Simulation summary

At the HISS level, Zn on Al's site near the interface of amorphous Al2O3 on amorphous InGa3Zn2O8 (0.7 Å into the amorphous Al2O3 from interface 1, at a site bonded to 6 O) (remark: one site in one model; shallow levels aren't counted) shows a stable charge with the Fermi level at the VBM of amorphous InGa3Zn2O8 of 1 e and a stable charge with the Fermi level at the CBM of amorphous InGa3Zn2O8 of -1 e.